Simulation summary

When monoclinic Ta6Nb3Ru(113) surface in P21/m, monoclinic is calculated with r²SCAN, the work function is 4.66 eV. We ran r²SCAN on cubic V6OsSi(210) surface in Pm-3, cubic and found that its work function is 4.12 eV. When tetragonal HfCuGe(112) surface in I4/mmm, tetragonal is calculated with r²SCAN, the work function is 4.55 eV. When the (101) surface of Fe8Ga in I4/mmm is calculated with r²SCAN, the work function is 4.04 eV. We ran r²SCAN on cubic V2ReOs(211) surface in Fm-3m, cubic and found that its work function is 4.22 eV. When cubic Ni2FeO4(310) surface in Fd-3m, cubic is calculated with r²SCAN, the work function is 5.68 eV. When the (20-1) surface of Pd4AuB in C2/m is calculated with r²SCAN, the work function is 4.72 eV. We ran r2SCAN+rVV10 on orthorhombic Sc3InS(301) surface in Pnma, orthorhombic and found that its work function is 3.50 eV.